First-principles data

compound & functional & remark & transition-state energy relative to the adsorbed reactant [eV] \\
\hline
decomposition of surface-bound Ru(cyclo-C(CH$_{2}$)CHCHCHCH) to adsorbed Ru and adsorbed cyclo-C(CH$_{2}$)CHCHCHCH on ruthenium (0001) & optB88-vdW//rev-vdW-DF2 & the same calculation in rev-vdW-DF2 missed its lab check; DFT didn't follow the whole path & 0.46 \\
CH$_{3}$CC(ads) → CH$_{2}$CC(ads) + H(ads) on the Mo(321) surface & r2SCAN+rVV10//rev-vdW-DF2 & the same calculation in rev-vdW-DF2 missed its lab check & 0.44 \\